| Compound | Symmetry | Case | Method | Result |
|---|---|---|---|---|
| Al₂CS | P-4m2, #115 | Al-site Fe (Fe_{Al}), growth conditions most conducive to defect formation | r2SCAN with HSE06 band edges | E_f(q = +3, E_F = E_VBM) 2.26 eV; E_f(q = +2, E_F = E_VBM) 1.27 eV; E_f(q = +1, E_F = E_VBM) 1.41 eV; E_f(q = 0, E_F = E_VBM) 2.21 eV; E_f(q = -1, E_F = E_VBM) 3.77 eV |
| Sc₂Pt₂In (110) | P4/mbm, #127 | half a layer of In termination above Sc | DFT (r2SCAN) | perpendicular relaxation of the outermost indium atoms away from the slab's central plane -0.07 angstrom |